Simulation summary

1. V_O–S complex near the a-HfO2/a-In2O3 interface, at a depth of 5.4 Å in amorphous HfO2 from interface 1: HISS (remark: one site in one model; one charge is only metastable; the defect moves or rebonds away from this site; a nearby site is lower; a lower state of another sort isn't counted; includes a wider rearrangement of the stack; an unsure charge correction; its depth differs with its charge; the same calculation in HSE06 missed its lab check) (+6/+5) charge transition level above the VBM of amorphous In2O3 5.23 eV